DFT results

According to r2SCAN+U, with HSE06's ε∞, cochromite (cobalt chromite) has a static permittivity of 9.8. According to r²SCAN, Al5N6 (No. 44) has a static permittivity of 8.1. According to r²SCAN, InNa4O2F3 (No. 166) has a static permittivity of 6.5. At the r²SCAN level, Ca3(BO3)2 (R-3c) shows a static permittivity of 10.2. At the r²SCAN level, MgSiO3 (magnesium metasilicate) (No. 12) shows a static permittivity of 7.2. As measured, MgSiO3 (phase not stated) has a static permittivity of 6 (ceramic, at 1 MHz). At the r²SCAN level, Ca3N2 (R32) shows a static permittivity of 15.5. At the r2SCAN+rVV10 level, ordered GeSe0.5S0.5 (No. 26) shows a static permittivity of 19.4. According to r2SCAN+U, with HSE06's ε∞, CoMg2O4 (No. 91) has a static permittivity of 8.9.